crystal, system, theory, result
single Sr atom on freestanding graphene with a divacancy reconstructed into three pentagons and three heptagons, at the relaxed adatom position, r2SCAN+rVV10, QTAIM charge of Sr 1.53 e; Hirshfeld spin moment of Sr 0.00 μ_B; N↑ − N↓ 0 μ_B; nearest-neighbor Sr–C distance 2.62 Å
lone Sr atom on a substrate-free pristine 1H-TaS2 single layer, at the relaxed adatom position, rev-vdW-DF2, QTAIM charge of Sr 1.51 e; Hirshfeld spin moment of Sr 0.00 μ_B; N↑ − N↓ 0 μ_B; nearest-neighbor Sr–S distance 2.72 Å